Computed values

ωB97X-D3(BJ) run on gaseous ZnEt2(py)⁻, doublet, anion of: diethyl(pyridine)zinc finished: Zn-C distance (center to ligand) = 2.026 Å, Zn-N distance = 2.011 Å, C-Zn-C angle = 135 degrees, C-Zn-N angle = 113 degrees
transition-state theory on RPBE//r2SCAN+rVV10 run on amorphous SiO₂ with a surface OH concentration of 4.1 × 10¹⁴ cm⁻², etch step (*O)3Si(OH) + COF2(g) → (*O)3SiF + COF(OH)(g) (COF2 replacing OH), 1.45 nm² cell, Si site starting with 1.59, 1.61, 1.64 and 1.65 Å bonds to O (remark: r2SCAN+rVV10 missed its lab check on barriers; one patch of a glass that a learned potential made; one site of one small amorphous model; the surface is metastable, as it has a lower form) finished: log10 of the rate of crossing the barrier in s⁻¹ (from the gas at 1 Torr, per free site, 25 °C) = -27.7, log10 of the rate of crossing the barrier in s⁻¹ (from the gas at 1 Torr, per free site, 250 °C) = -15.8, log10 of the rate of crossing the barrier in s⁻¹ (from the gas at 1 Torr, per free site, 600 °C) = -9.3
r2SCAN meta-GGA run on oxygen-vacancy–nitrogen complex near the interface of an amorphous Al₂O₃ film on amorphous InGaZnO₄, within non-crystalline InGaZnO₄, 0.7 Å from interface no. 2 (remark: one site in one model; a metastable level in HSE06; the glass itself may hold the carrier; includes a wider rearrangement of the stack; an unsure charge correction; the same calculation in HSE06 missed its lab check) finished: transition level above valence band of amorphous InGaZnO4 (+3/+2) = 0.83 eV
r2SCAN + Landauer transport run on Σ5 (310) symmetric tilt grain boundary about the [001] axis in L12 Al₃Sc, with P substituting for Sc, solute concentration per unit boundary area: 1.89 nm⁻² (remark: this method missed its lab check on pure metals' clean boundaries; may not be converged) finished: specific resistance added to the clean boundary's = 0.44 fΩ m², specific resistance = 2.23 fΩ m², mean electron reflection probability = 56.4 %, Landauer conductance per area = 0.2523 ×10¹⁵ S/m²
ωB97X-D3(BJ) run on gaseous Ir(hfac)(CO)⁺, doublet, cation of: carbonyl(hexafluoroacetylacetonato)iridium finished: Hirshfeld charge on the Ir atom = 0.63 e, Hirshfeld charge on the hexafluoroacetylacetonato ligand = 0.15 e, Hirshfeld charge on the carbonyl ligand = 0.22 e, Hirshfeld spin population on the Ir atom = 0.99, Hirshfeld spin population on the hexafluoroacetylacetonato ligand = 0.01, Hirshfeld spin population on the carbonyl ligand = 0.00
ωB97X-D3(BJ) run on gaseous Zn(SiMe3)2⁻, doublet, anion of: bis(trimethylsilyl)zinc finished: zero-point energy = 6.032 eV
r2SCAN meta-GGA run on Sc at the symmetric Σ7 (21-30)[0001] tilt GB in hexagonal close-packed Ru, sitting substitutionally on Ru positions, solute excess counted as 3.28 solute atoms per nm² finished: shortest Sc-Ru distance = 2.76 Å, Bader charge of the Sc solute = 1.61 e, expansion normal to the boundary, relative to the clean one = 0.16 Å
DFT-LDA run on monoclinic (P21/c) Hf0.5Zr0.5O2 with Ba on 6.25% of the cation sites and Ta on 12.5% of the cation sites, stress-free, one quasi-random Hf13Zr13Ta4Ba2O64 cell (remark: not checked against measurements) finished: shortest edge of the pseudocubic cell = 5.113 Å, middle edge of the pseudocubic cell = 5.176 Å, longest edge of the pseudocubic cell = 5.247 Å
PBE0-D3(BJ)//ωB97X-D3(BJ) run on GeHBr → GeH + Br (gas phase) (remark: not checked against measurements) finished: bond dissociation energy at 0 K = 3.50 eV
DD-r2SCAN run on m-hafnium oxide, Si–Cu complex (Si_Hf–Cuᵢ), most stable geometry for each charge state (remark: not checked against measurements) finished: transition level above valence band (+2/+1) = 3.18 eV, pressure coefficient of the transition level's height above the valence band (+2/+1) = -4 meV/GPa, pressure coefficient of the transition level's depth below the conduction band (+2/+1) = 12 meV/GPa
LAK ΔSCF on r2SCAN geometries run on amorphous indium-gallium oxide (1:1 In:Ga), Ga atom (with a share of the trapped electrons; neighbours O at 1.88, 1.88 and 1.88 Å; nearest metal In at 2.97 Å; 1.67 Å from the defect) at an O vacancy (charge 0; the missing O was bonded to 2 In and 1 Ga; nearest metals Ga at 1.7 Å, In at 1.9 Å, In at 2.0 Å, Ga at 3.7 Å and In at 3.7 Å) (remark: not checked against measurements; a learned potential made the glass; the structure isn't a minimum in HSE06) finished: core-level Ga 2p binding-energy shift (relative to its element's mean in the defect-free film) = -0.40 eV
ωB97M-V//ωB97X-D3(BJ) run on the gas-phase dissociative ionization e⁻ + GeF3Cl → GeF3⁺ + Cl + 2 e⁻ (remark: not checked against measurements) finished: thermochemical threshold energy at 0 K = 14.08 eV
optB88-vdW//r2SCAN+rVV10 run on amorphous Si₃N₄ with surface densities of 4.3 NH₂ and 4.3 NH per nm², reaction Hhfac → hfac* + H* (by O-H scission, opening one of the surface's Si-N bonds; Hhfac = hexafluoroacetylacetone (enol)), surface cell area 1.16 nm² (remark: r2SCAN+rVV10 missed its lab check on barriers; its edge-sharing tetrahedra may be unusually reactive; one patch of a glass that a learned potential made; the slab has a lower form) finished: activation barrier (from the adsorbed state) = 0.14 eV, transition-state energy (relative to the separated reactants) = -0.83 eV, largest barrier from a minimum on the path itself = 0.43 eV
DFT (PBEsol) run on pseudomorphic Re on Cu(111) (remark: the same calculation in r2SCAN+rVV10 missed its lab check on wetting) finished: energy per atom to add monolayer 1 from the unstrained bulk metal (negative if it wets) = 1.14 eV, energy per atom to add monolayer 2 from the unstrained bulk metal = 0.70 eV, energy per atom to add monolayer 3 from the unstrained bulk metal = 0.68 eV, change in surface energy from the first monolayer, against the bulk metal = 3.33 J/m², binding energy per atom of the first monolayer against free atoms (positive if bound) = 7.64 eV, energy per atom to bury the first monolayer under the substrate's top layer = -0.01 eV
r2SCAN-D4//ωB97X-D3(BJ) run on e + Ru(C₂H₄)(CO)₄ → C₂H₄ + Ru(CO)₄+ + 2e (dissociative ionization, gas phase) (remark: not checked against measurements) finished: thermochemical threshold energy at 0 K = 8.97 eV
r2SCAN meta-GGA run on zinc oxide (ZnO) (P6₃mc), I_2 stacking fault on (0001), in a short simulation cell (remark: this method missed its lab check on alloys) finished: fault energy = 67.8 mJ/m²
r2SCAN+rVV10 run on P42/nmc ZrO₂ containing 6.25 cation% Y, 6.25 cation% Gd and compensating vacancies on 3.12% of O sites, zero external stress, random alloy modelled by one Zr₂₈Y₂Gd₂O₆₂ SQS finished: effective coordination number of O = 3.5, mean bond length of O = 2.172 Å
rev-vdW-DF2 run on adsorbate-free W(110) surface, ordered monolayer of the phosphonic acid C6H7O3P (R-PO(OH)2 → RPO3H* + ½ H2, R = phenyl), coverage 3.54 molecules nm⁻², 1 per surface cell (remark: this kind of calculation missed its lab check; such tilts were far too large) finished: tilt of the tails from the surface normal = 37 degrees
B2GP-PLYP-D3(BJ)//ωB97X-D3(BJ) run on dissociative electron attachment to gas-phase NbF₄(NCO) producing NbF₄⁻ and NCO (remark: not checked against measurements) finished: thermochemical threshold energy at 0 K = 2.42 eV
binary-encounter-Bethe (BEB) theory on Hartree-Fock orbitals with an ωB97M-V threshold run on gaseous ZrH3, name: zirconium trihydride (remark: not checked against measurements; Hartree-Fock's electronic state may differ from DFT's) finished: electron-impact ionization rate coefficient (Maxwellian electrons, kT = 2 eV) = 4.9e-16 m³/s, electron-impact ionization rate coefficient (Maxwellian electrons, kT = 3 eV) = 3e-15 m³/s, electron-impact ionization rate coefficient (Maxwellian electrons, kT = 5 eV) = 1.6e-14 m³/s, electron-impact ionization rate coefficient (Maxwellian electrons, kT = 10 eV) = 6.4e-14 m³/s
ωB97M-V//ωB97X-D3(BJ) run on gas-phase fragmentation of SiClBrI⁺ to Cl⁺ and neutral SiBrI (remark: not checked against measurements) finished: dissociation energy at 0 K = 8.33 eV
r2SCAN-D4/SMD//B3LYP-D4 run on aqueous cleavage of the B-O bond of [B(OH)2(OOH)-OH]⁻ by H2O2 (keeping its O-O bond), 3 further explicit waters, etchant at 1 mol/L, an alternative to the lowest path found, dissociative path (remark: this method missed its lab check) finished: Gibbs energy barrier at 25 °C (largest rise from the reactants or any minimum reached first) = 51.3 kJ/mol
PBE0-D3(BJ) run on gas-phase reaction Fe(C4H6)(CO)3 → Fe(C4H6)(CO)2 + CO, C4H6: butadiene (remark: this method missed its lab check; a ground state's spin is unsure) finished: bond dissociation enthalpy at 298 K = 174.0 kJ/mol, reaction entropy at 298 K and 1 bar = 184 J/(mol K)
r2SCAN on HSE06 geometries run on monoclinic zirconia (P2₁/c), Fe at the Zr position (FeZr), charge -1, spin 5/2, about C1 symmetry, nucleus: O with 3 Zr at 2.12 to 2.20 Å and 1 Fe at 2.34 Å, 2.34 Å from the atom with the most spin (remark: in a test radical the isotropic part was over 25% off the all-electron value) finished: isotropic ¹⁷O hyperfine coupling a = -7.07 MHz, axial ¹⁷O hyperfine coupling b (A∥ = a + 2b) = -1.82 MHz